Computed values

HSE06 hybrid DFT run on complex of a Si vacancy and 2 added H near the a-SiO2/a-InGaZnO4 interface, a-SiO2 side of interface 1, d = 1.8 Å (remark: one site in one model; shallow levels aren't counted; includes a wider rearrangement of the stack) finished: stable defect charge at E_F − E_V = 0, with E_V that of a-InGaZnO4 = 2 e, stable charge state with the Fermi level at the conduction band minimum of a-InGaZnO4 = -2 e
HISS run on complex of a Ga vacancy and added H near the a-HfO2/a-InGaZnO4 heterointerface, a-InGaZnO4 side of interface 1, d = 1.0 Å (remark: one site in one model; shallow levels aren't counted; the defect moves or rebonds away from this site; includes a wider rearrangement of the stack; a broken-symmetry spin state; its depth differs with its charge) finished: stable defect charge at E_F − E_V = 0, with E_V that of a-InGaZnO4 = 4 e, stable charge state with the Fermi level at the conduction band minimum of a-InGaZnO4 = -2 e